DFT-r2SCAN gives C₅ScTa₅ [C2/m, no. 12] a real part ε1 of the complex permittivity for 633 nm light of 6.9 and an imaginary part of the relative permittivity at 633 nm of 16.